{"compound": "F-Si(100) surface (2×1, 1 F on each dimer atom)", "system": "etch step (*Si)2(*SiF)SiF + HF(g) → (*Si)(*SiF)SiF2 + *SiH (HF breaking the Si-Si back bond; doped with P; P in place of a subsurface Si, two bonds from the site), 1.18 nm² cell", "method": "transition-state theory on HSE06-D3(BJ)//r2SCAN+rVV10", "remark": "r2SCAN+rVV10 missed its lab check on barriers; a state is metallic, and so sensitive to the k-mesh; for very heavy doping, and the dopant's effect is uncertain by about 0.1 eV; its electronic state is in doubt", "log10(r/s⁻¹) for barrier crossing per vacant site from the gas at 1 Torr and 25 °C": -20.0, "log10(r/s⁻¹) for barrier crossing per vacant site from the gas at 1 Torr and 250 °C": -10.1, "log10(r/s⁻¹) for barrier crossing per vacant site from the gas at 1 Torr and 600 °C": -4.7, "log10 of the rate constant in s⁻¹ for passage from the adsorbed state through the TS at 25 °C": -15.8, "log10 of the rate constant in s⁻¹ for passage from the adsorbed state through the TS at 250 °C": -3.7, "log10 of the rate constant in s⁻¹ for passage from the adsorbed state through the TS at 600 °C": 2.7}
{"compound": "Cu2O(100) with 5.6 bridging OH per nm² (a model of copper's native oxide)", "system": "reaction RuCpEt(CO)2 → C9H9O2Ru* + H* (by C-H scission; RuCpEt(CO)2 = dicarbonyl(cyclopentadienyl)(ethyl)ruthenium), 1.43 nm² cell", "method": "rev-vdW-DF2//r2SCAN+rVV10", "remark": "not checked against measurements", "energy of the adsorbed products relative to the separated reactants, with surface annealing [eV]": -0.53}
{"compound": "α-cristobalite SiO2(101) with 2.4 OSiMe3 and 2.4 OH per nm²", "system": "etch step (*O)Si(CH3)3 + H2O(g) → (*O)Si(CH3)2(OH) + CH4(g) (H2O replacing CH3), 1.63 nm² cell", "method": "transition-state theory on RPBE//r2SCAN+rVV10", "remark": "r2SCAN+rVV10 missed its lab check on barriers", "log10(rate/s⁻¹) per free site, from the gas at 1 Torr and 250 °C": -18.5, "log10(rate/s⁻¹) per free site, from the gas at 1 Torr and 600 °C": -10.2}
{"compound": "Cu(C2H6O2)(H2O)5²⁺ (aq)", "system": "octahedral, doublet, ligand bound by 1 alcohol OH, protonated at alcohol O and coordinated alcohol O; ligand, in any protonation state: ethylene glycol", "method": "B3LYP-D4/C-PCM with 12 explicit outer waters", "remark": "a species often fell apart among outer waters", "mean bond length from Cu to the ligand's alcohol OH [Å]": 2.383, "mean Cu–O(aqua) distance [Å]": 2.109, "total number of HBs donated to the outer solvating waters": 10, "number of hydrogen bonds accepted from outer-sphere water molecules": 4}
{"compound": "Si(001) 2×1 surface, H-terminated away from the reaction site, with one C atom immediately beneath the site", "system": "reaction SiHCl3(g) → SiHCl2* + Cl* (dissociative adsorption) at the two atoms of one dimer (bare Si and bare Si), 2.36 nm² cell", "method": "r2SCAN+rVV10", "zero-point correction to E_a from the adsorbed state [eV]": -0.01, "difference in zero-point energy between the transition state and the separated reactants [eV]": 0.00, "ZPE correction to the adsorption energy of the unreacted adsorbed state [eV]": 0.01, "ΔE_ZPE of the product state, referenced to the separated reactants [eV]": 0.03}
{"compound": "polar orthorhombic (Pca21) ZrO2 with Sc on 3.12% of the cation sites and F on 1.56% of the anion sites", "system": "stress-free, one quasi-random Zr31ScO63F cell, uniform polarization reversal with oxygen crossing the cation planes, through Pbcm", "method": "DFT-PBEsol", "remark": "not checked against measurements", "ferroelectric switching energy barrier [meV per formula unit]": 131.4, "energy of the switched state relative to the initial state, with the dopant sites unchanged [meV per formula unit]": 0.0, "P_s along c (ΔP/2) [μC/cm2]": 65.4}
{"compound": "OH- and NH-covered beta-phase Si3N4(0001) (6.0 and 6.0 per nm², respectively)", "system": "N atom (in C8H25HfN4; bonded to H, 2 C and Hf; donating an H bond to O) of reacted Hf(NMe2)4 (turned into C8H25HfN4 (with H from the slab, on O)), coverage 0.67 per nm²", "method": "r2SCAN ΔSCF on r2SCAN+rVV10 geometries", "remark": "its lab check passed, but had no case like this; the surface is metastable, as it has a lower form; other products may be lower", "E_B(N 1s) (adsorbate-free surface E_vac = 0, calibrated to one experimental line) [eV]": 405.75, "N 1s core-level shift with respect to the substrate line [eV]": 2.92, "initial-state term of ΔE_B(N 1s) relative to the substrate line [eV]": 2.03, "final-state term of ΔE_B(N 1s) relative to the substrate peak [eV]": 0.89}
{"compound": "CF2C(O)O adsorbed on Ir(111)", "method": "RPBE//rev-vdW-DF2", "remark": "the same calculation in rev-vdW-DF2 missed its lab check", "formation energy relative to H2O(g), CH4(g), HF(g) and H2(g) [eV]": 5.70}
{"compound": "amorphous Al2O3 with 7.2 OH per nm²", "system": "reaction [C2H3O2]* + MoCp2H2 → H* + [C2H3O2]MoH(C5H5)2* (MoCp2H2 = bis(cyclopentadienyl)dihydridomolybdenum) at a full inhibitor layer of acetic acid (bound by AcOH + OH* → C2H3O2* + H2O; 5.4 per nm²), 1.11 nm² cell, gas at 10 Pa", "method": "transition-state theory on HSE06-D3(BJ)//r2SCAN+rVV10", "remark": "not checked against measurements; a higher saddle may lie on the way; an unconfirmed saddle; one patch of a glass that a learned potential made; other bonds change too; the reference layer relaxed to a lower form; the slab has a lower form; with estimated vibrations", "E_a(from adsorbed state, 250 °C) in the Arrhenius rate law [eV]": 3.55, "log10 of the first-order rate constant for reaction of the adsorbed species, in s⁻¹, at 250 °C": -21.9, "base-10 logarithm of the reverse rate coefficient in s⁻¹ at 250 °C": -2.3, "log10(forward TOF / s⁻¹) at 250 °C, without the back reaction": -29.6}
{"compound": "aqueous cleavage of the Si-O bond of Si(CH2SiH3)(OH)2-OSiH3 (a cluster model of a low-k film or a silane's monolayer) by water", "system": "3 further explicit waters, in pure water, associative path", "method": "r2SCAN-D4/SMD//B3LYP-D4", "remark": "this method missed its lab check; in ωB97M-V/SMD it lies below a neighboring minimum, so is no barrier from that side", "G(TS1) − ΣG(isolated reactants) at 25 °C (Si–O bond formation and 2 H transfers) [kJ mol⁻¹]": 81.7, "G(TS2) − G(separated reactants) for Si–O bond breaking with H transfer at 25 °C [kJ mol⁻¹]": 86.6}
{"compound": "Mg-Hf co-doped wurtzite GaN with 16.7% Mg and 16.7% Hf on the cation sites", "system": "(0001) film at +2% biaxial strain, one quasi-random Ga32Mg8Hf8N48 cell", "method": "DFT-r2SCAN", "remark": "not checked against measurements", "c-axis longitudinal speed of sound under open-circuit conditions [km/s]": 6.29}
{"compound": "gaseous GeH2(OH)", "system": "name: dihydrido(hydroxo)germanium", "method": "B2GP-PLYP-D3(BJ)//ωB97X-D3(BJ)", "remark": "not checked against measurements", "vertical ionization energy [eV]": 8.47, "adiabatic ionization potential [eV]": 7.46, "vertical electron affinity (VEA) [eV]": 0.87, "adiabatic electron affinity EA_ad [eV]": 1.62, "vertical photodetachment energy of the anion [eV]": 2.39}
{"compound": "substitutional Zn impurity at a lattice site 4.4 Å beneath the (110) surface of Mo", "method": "BEEF-vdW on rescaled rev-vdW-DF2 geometries", "remark": "the same calculation in rev-vdW-DF2 missed its lab check on pure metals", "substitutional formation energy E_form (Zn supplied by solid zinc, Mo removed to solid molybdenum) [eV]": 0.53}
{"compound": "W-site Ir in free-standing 2H-WSe2 single layer", "method": "DFT-HSE06", "remark": "a hybrid suits the metal reservoir poorly; not checked against measurements", "charge-neutral formation energy from face-centered cubic iridium and body-centered cubic tungsten [eV]": 3.16}
{"compound": "perovskite-type LaScO3", "system": "(001) film at -2% biaxial strain, space group P21/m", "method": "DD-PBE0 on r2SCAN+rVV10 geometries", "remark": "not checked against measurements", "theoretical electronic band gap [eV]": 6.05}
{"compound": "perovskite NaTaO3", "system": "(001) film at 0% biaxial strain, space group Pnma", "method": "r2SCAN+rVV10", "remark": "not checked against measurements", "effective number of neighbours coordinating tantalum": 6, "maximum atomic displacement of Ta relative to its ideal position [Å]": 0.00, "maximum atomic displacement of O relative to its ideal position [Å]": 0.43}
{"compound": "N on O's site in amorphous InGaZnO4", "system": "at an O site originally bonded to Zn at 1.97 Å, Ga at 2.01 Å, In at 2.11 Å, In at 2.54 Å, Fermi level at the conduction band minimum, against ½N2 and ½O2", "method": "DD-PBE0", "remark": "a learned potential made the glass; not checked against measurements, and a related check on crystals missed; one site in one model", "E_form, charge state +1 [eV]": 6.22, "E_form, charge state -1 [eV]": 3.71}
{"compound": "amorphous In-Ga mixed oxide with a molar In-to-Ga ratio of 3:1", "system": "O atom (bonded to 2 In and 1 Ga at 1.92 to 2.24 Å), defect-free, quenched sample 3", "method": "LAK on r2SCAN geometries", "remark": "such values missed their lab check; a learned potential made the glass", "¹⁷O NMR quadrupolar coupling parameter C_Q [MHz]": 2.60}
{"compound": "hydroxylated monoclinic ZrO2(-111) surface (4.5 bridging OH/nm²)", "system": "C atom (in C9H17N2O3Zr; bonded to H, 2 C and Zr; C-C 1.41 to 1.52 Å, C-Zr 2.50 Å; one of 2 alike) of the adsorbed product of the step O-Zr(C5H5)(NMe2)2* + O3 → O-Zr(NMe2)2(C5H5O3)* (earlier: ZrCp(NMe2)3 binds at O-H and loses NMe2 as HNMe2), coverage 0.75 per nm²", "method": "r2SCAN ΔSCF on r2SCAN+rVV10 geometries", "remark": "not checked against measurements; the product may have lower forms", "core-level C 1s binding-energy shift (relative to C bonded to H, 2 C and Zr in gaseous ZrCp(NMe2)3) [eV]": -1.37, "initial-state part of the C 1s shift (relative to C bonded to H, 2 C and Zr in gaseous ZrCp(NMe2)3) [eV]": -0.25, "final-state (screening) part of the C 1s shift (relative to C bonded to H, 2 C and Zr in gaseous ZrCp(NMe2)3) [eV]": -1.12}
{"compound": "vacuum-separated HfO2 (100) slab containing 6 cation planes and constructed from the non-centrosymmetric orthorhombic structure (space group Pca2_1)", "system": "polar axis c, in-plane lattice relaxed, with areas as cut, bare", "method": "r2SCAN on r2SCAN+rVV10 geometries", "remark": "not checked against measurements; the film left that phase as it relaxed, and what it became depends on the search", "slab energy in excess of the bulk crystal divided by the total area of both surfaces [J/m^2]": 1.264, "total energy relative to the bulk m-phase (P21/c) [meV per cation]": 393.9, "magnitude of the vacuum-level offset between the two faces [eV]": 0.00}
{"compound": "polar orthorhombic (Pca21) ZrO2 with Cr on 6.25% of the cation sites and compensating vacancies on 1.56% of the O sites", "system": "stress-free, one quasi-random Zr30Cr2O63 cell, single domain, axis 1 the long one and 3 along the polarization as counted from fluorite", "method": "DFT-r2SCAN", "remark": "not checked against measurements", "elastic modulus C11 [GPa]": 321, "elastic modulus C22 [GPa]": 374, "elastic modulus C33 [GPa]": 359, "elastic modulus C23 [GPa]": 123, "elastic modulus C13 [GPa]": 95, "elastic modulus C12 [GPa]": 129}
{"compound": "the gas-phase reaction [MgMe2]2 → 2 MgMe2", "method": "r2SCAN-D4//PBE0-D3(BJ)", "remark": "not checked against measurements", "ΔH_298K of dissociation [kJ mol⁻¹]": 114.4}
{"compound": "YSi", "space_group": "Cmcm", "system": "randomly placed Y vacancies, 6.2 per 100 lattice sites, or 12% of the Y sites", "method": "DFT-PBEsol", "typical nearest-neighbour Y–Y separation [Å]": 3.49, "typical shortest Y–Si distance for each Y atom [Å]": 2.90, "typical nearest-neighbour Si–Si separation [Å]": 2.43}
{"compound": "gaseous MoH2Cl4", "system": "name: tetrachlorodihydridomolybdenum", "method": "PBE0-D3(BJ)//ωB97X-D3(BJ)", "remark": "not checked against measurements; the neutral has a lower form", "vertical ionization energy [eV]": 10.06, "AIE (cation is a loosely bound fragment complex) [eV]": 7.19, "vertical electron affinity (VEA) [eV]": 3.39, "AEA (anion rearranges) [eV]": 3.96}